Mg at the coincidence interface of Mo(110) with Ti(0001), one solute atom per 1.05 nm², matched at 15:14 surface cells, rotated by 0.4°, Ti strained by 1.4% and -0.6%
functional: DFT-PBEsol
remark: the same calculation in r2SCAN missed its lab check; an idealized interface, with no sites tried inside the Ti; the partner has distorted; a lower, rearranged form isn't counted
free-surface minus interface segregation energy per solute atom (Rice-Wang, negative = embrittling), with the solute on the Ti fracture surface: -1.34 eV

Hf at the coincidence interface between Cu(111) and bilayer graphene, one solute atom per 0.66 nm², matched at 12:13 surface cells, rotated by 16.1°, graphene strained by -1.5% and -1.5%
functional: rev-vdW-DF2
remark: the same calculation in r2SCAN missed its lab check; an idealized interface, with no sites tried inside the graphene
segregation-induced change in the ideal work of separation per solute atom left on the graphene side (Rice-Wang, negative = embrittling): 5.15 eV

Ti on the Al site at the coincidence interface between Al3Sc(111) and N-terminated TaN(0001) in the WC structure, area per solute 0.87 nm², supercell with 1:4 surface cells, rotation angle 0°, in-plane strains in TaN of -1.6% and -1.6%
functional: RPBE
remark: the same calculation in r2SCAN missed its lab check; an idealized interface, with no sites tried inside the TaN; a lower, rearranged form isn't counted; the conductor would break within itself first; the fracture surfaces are metastable
Rice-Wang embrittlement energy per solute atom, signed negative for embrittlers and positive for cohesion enhancers, solute ending up on the TaN fracture surface: -2.00 eV

interfacial Sn in the Rh(111)/Ta-TaN(0001) coincidence interface (Ta-terminated TaN, WC structure type), area per solute 1.00 nm², supercell with 16:13 surface cells, rotation angle 13.9°, in-plane strains in TaN of 1.5% and 1.5%
functional: RPBE
remark: the same calculation in r2SCAN missed its lab check; an idealized interface, with no sites tried inside the TaN; the conductor would break within itself first
Rice-Wang embrittlement energy per solute atom, signed negative for embrittlers and positive for cohesion enhancers, solute ending up on the TaN fracture surface: -0.35 eV

lithium at the Σ9 (114)[1-10] symmetric tilt grain boundary in bcc molybdenum, areal solute density 1/0.84 nm⁻²
functional: DFT-r2SCAN
remark: only its sign was checked against measurements
Rice-Wang change in work of separation per solute atom, solute left in its as-cleaved position (negative if embrittling): -1.15 eV
areal change in separation energy caused by the solute, with no solute rearrangement to other sites on the fracture surface: -0.22 J m-2

Rh (fcc) sigma-9 (221)[1-10] symmetric tilt boundary containing Zn, areal solute density 1/0.87 nm⁻²
functional: DFT-PBEsol
remark: only its sign in r2SCAN was checked against measurements
Rice-Wang change in work of separation per solute atom, solute left in its as-cleaved position (negative if embrittling): -0.43 eV

Cu at the Σ5 (001) twist GB in fcc Al, areal solute density 1/0.80 nm⁻²
functional: DFT-r2SCAN
remark: only its sign was checked against measurements
Rice-Wang change in work of separation per solute atom, solute at its most stable site on either fracture surface (negative if embrittling): 0.31 eV
W_sep(segregated) − W_sep(clean), solute at the lowest-energy site on either fracture surface: 0.06 J m-2

nickel at the coincidence-lattice interface between the (110) face of Mo and the (0001) face of Ru, solute coverage 1 atom per 1.05 nm², 15:16 coincidence cell, 24.7° rotation, Ru strained 3% and 0.9%
functional: DFT-r2SCAN
remark: this method missed its lab check; an idealized interface, with no sites tried inside the Ru
free-surface minus interface segregation energy per solute atom (Rice-Wang, negative = embrittling), with the solute on the Ru fracture surface: 0.51 eV
change in the Griffith work of interfacial separation due to the solute (solute on the Ru fracture surface): 0.08 J m-2

As at the Σ5 symmetric tilt grain boundary on the (310) plane with [001] tilt axis in fcc Cu, areal solute density 1/0.81 nm⁻²
functional: DFT-r2SCAN
remark: only its sign was checked against measurements
Rice-Wang change in work of separation per solute atom, solute left in its as-cleaved position (negative if embrittling): -0.98 eV
areal change in separation energy caused by the solute, with no solute rearrangement to other sites on the fracture surface: -0.19 J m-2

substitutional Ti on Si sites at the (114)[1-10] symmetric tilt grain boundary of C11b-MoSi2, areal solute density 1/0.81 nm⁻²
functional: RPBE
remark: not checked against measurements; the fracture surfaces are metastable
Rice-Wang change in work of separation per solute atom, solute at its most stable site on either fracture surface (negative if embrittling): 0.42 eV

Mn substituting for Cu at the coincidence interface of Al-terminated θ-CuAl2(001) with Ti(0001), one solute atom per 1.08 nm², matched at 3:15 surface cells, rotated by 15°, Ti strained by 0.1% and -3.6%
functional: DFT-r2SCAN
remark: this method missed its lab check; an idealized interface, with no sites tried inside the Ti; the partner has distorted; the host has moments that may be an artifact; the interface was relaxed in a higher electronic state; the conductor would break within itself first; the fracture surfaces are metastable
free-surface minus interface segregation energy per solute atom (Rice-Wang, negative = embrittling), with the solute on the Ti fracture surface: 0.82 eV
change in the Griffith work of interfacial separation due to the solute (solute on the Ti fracture surface): 0.12 J m-2

In in hcp Ru at the symmetric tilt grain boundary with boundary plane (11-24) and rotation axis [1-100], areal solute density 1/0.65 nm⁻²
functional: DFT-r2SCAN
remark: only its sign was checked against measurements; the host has moments that may be an artifact
Rice-Wang change in work of separation per solute atom, solute at its most stable site on either fracture surface (negative if embrittling): -1.69 eV
W_sep(segregated) − W_sep(clean), solute at the lowest-energy site on either fracture surface: -0.42 J m-2

C_i at the Al3Sc(111)/w-AlN(000-1) (N-terminated) commensurate interface, area per solute 1.16 nm², supercell with 4:13 surface cells, rotation angle 13.9°, in-plane strains in AlN of 3.2% and 3.2%
functional: DFT-PBEsol
remark: the same calculation in r2SCAN missed its lab check; an idealized interface, with no sites tried inside the AlN; the conductor would break within itself first; the fracture surfaces are metastable; includes a transfer of charge that parted faces wouldn't have
Rice-Wang embrittlement energy per solute atom, signed negative for embrittlers and positive for cohesion enhancers, solute ending up on the AlN fracture surface: -1.79 eV

N interstitial at the coincidence-site-lattice interface between RuAl(110) and O-terminated α-SiO2(0001) (quartz), area per solute 1.26 nm², supercell with 10:6 surface cells, rotation angle 0°, in-plane strains in SiO2 of 1.1% and -1%
functional: RPBE
remark: the same calculation in r2SCAN missed its lab check; an idealized interface, with no sites tried inside the SiO2; the partner has distorted; the host has moments that may be an artifact; the interface was relaxed in a higher electronic state; the conductor would break within itself first; the fracture surfaces are metastable; the bare oxygen-rich face may have a lower form
Rice-Wang embrittlement energy per solute atom, signed negative for embrittlers and positive for cohesion enhancers, solute ending up on the RuAl fracture surface: -0.06 eV

Ru-for-Ni substitution at the coincidence-site-lattice interface of NiAl(110) with O-terminated α-quartz SiO2(0001), area per solute 1.74 nm², supercell with 15:8 surface cells, rotation angle 30°, in-plane strains in SiO2 of 2.9% and 0.8%
functional: RPBE
remark: the same calculation in r2SCAN missed its lab check; an idealized interface, with no sites tried inside the SiO2; the partner has distorted; the fracture surfaces are metastable; the conductor would break within itself first; the bare oxygen-rich face may have a lower form
Rice-Wang embrittlement energy per solute atom, signed negative for embrittlers and positive for cohesion enhancers, solute ending up on the NiAl fracture surface: 0.10 eV

scandium at the coincidence-lattice interface of molybdenum (110) with the aluminum-terminated (0001) face of α-phase Al2O3, area per solute 0.77 nm², supercell with 11:4 surface cells, rotation angle 7.1°, in-plane strains in Al2O3 of 2.4% and -3.9%
functional: DFT-PBEsol
remark: the same calculation in r2SCAN missed its lab check; an idealized interface, with no sites tried inside the Al2O3; the cell's two interfaces act on each other across the thin layer
free-surface minus interface segregation energy per solute atom (Rice-Wang, negative = embrittling), with the solute on the Mo fracture surface: 0.81 eV

interstitial O at the Si-terminated CoSi2(111)/N-terminated WC-type TaN(0001) coincidence interface, area per solute 0.86 nm², supercell with 7:12 surface cells, rotation angle 10.9°, in-plane strains in TaN of -2.2% and -2.2%
functional: DFT-r2SCAN
remark: this method missed its lab check; an idealized interface, with no sites tried inside the TaN; a lower structure may exist; the clean interface may be only metastable; the fracture surfaces are metastable; a lower, rearranged form isn't counted; the conductor would break within itself first
Rice-Wang embrittlement energy per solute atom, signed negative for embrittlers and positive for cohesion enhancers, solute ending up on the CoSi2 fracture surface: 0.34 eV
W_sep(segregated) − W_sep(clean) per unit area, solute on the CoSi2 fracture surface: 0.06 J m-2

N solute atom at the [1-10]-axis Σ11 symmetric tilt CSL boundary on the (113) plane of fcc Ag, solute coverage of one atom per 0.70 nm²
functional: RPBE
remark: only its sign in r2SCAN was checked against measurements
Rice-Wang change in work of separation per solute atom, solute at its most stable site on either fracture surface (negative if embrittling): -0.19 eV

Zn at the coincidence interface between Mo(110) and bilayer graphene, one solute atom per 1.12 nm², matched at 16:22 surface cells, rotated by 6.2°, graphene strained by -0.1% and -2.6%
functional: r2SCAN+rVV10
remark: the same calculation in r2SCAN missed its lab check; an idealized interface, with no sites tried inside the graphene
segregation-induced change in the ideal work of separation per solute atom left on the graphene side (Rice-Wang, negative = embrittling): 2.02 eV
ΔW_sep/A with the solute on the graphene cleavage surface: 0.29 J m-2

Li at the coincidence interface of Cu(111) with N-terminated TiN(111), one solute atom per 0.66 nm², matched at 4:3 surface cells, rotated by 30°, TiN strained by -2.4% and -2.4%
functional: RPBE
remark: the same calculation in r2SCAN missed its lab check; an idealized interface, with no sites tried inside the TiN
free-surface minus interface segregation energy per solute atom (Rice-Wang, negative = embrittling), with the solute on the Cu fracture surface: 0.73 eV

Co on the Si site at the coincidence interface between tetragonal MoSi2(110) and Ti-terminated TiN(111), area per solute 0.71 nm², supercell with 4:9 surface cells, rotation angle 0.1°, in-plane strains in TiN of 0.9% and 0.6%
functional: DFT-PBEsol
remark: the same calculation in r2SCAN missed its lab check; an idealized interface, with no sites tried inside the TiN; the conductor would break within itself first
Rice-Wang embrittlement energy per solute atom, signed negative for embrittlers and positive for cohesion enhancers, solute ending up on the TiN fracture surface: 1.04 eV

interstitial O at the coherent interface of C54 TiSi2(001) with O-terminated α-quartz SiO2(0001), one solute atom per 0.59 nm², matched at 1:1 surface cells, rotated by 0.1°, SiO2 strained by -2.9% and -3.4%, with a the shortest axis and c the longest
functional: DFT-r2SCAN
remark: this method missed its lab check; an idealized interface, with no sites tried inside the SiO2; the fracture surfaces are metastable; the host has moments that may be an artifact; the conductor would break within itself first; the bare oxygen-rich face may have a lower form
Rice-Wang embrittlement energy per solute atom, signed negative for embrittlers and positive for cohesion enhancers, solute ending up on the TiSi2 fracture surface: -1.25 eV
W_sep(segregated) − W_sep(clean) per unit area, solute on the TiSi2 fracture surface: -0.34 J m-2

arsenic substituting for Si at the coincidence-matched interface of Si-terminated CoSi2(111) and bcc Ta(110), solute coverage 1 atom per 1.22 nm², 5:8 coincidence cell, 24.7° rotation, Ta strained 0.5% and -1.5%
functional: RPBE
remark: the same calculation in r2SCAN missed its lab check; an idealized interface, with no sites tried inside the Ta; the conductor would break within itself first
free-surface minus interface segregation energy per solute atom (Rice-Wang, negative = embrittling), with the solute on the Ta fracture surface: -1.40 eV

Au segregated to the coincidence interface between Ru(0001) and O-terminated alpha-quartz SiO2(0001), area per solute 0.82 nm², supercell with 13:4 surface cells, rotation angle 13.9°, in-plane strains in SiO2 of -0.9% and -0.9%
functional: RPBE
remark: the same calculation in r2SCAN missed its lab check; an idealized interface, with no sites tried inside the SiO2; the fracture surfaces are metastable; the bare oxygen-rich face may have a lower form
free-surface minus interface segregation energy per solute atom (Rice-Wang, negative = embrittling), with the solute on the Ru fracture surface: -0.71 eV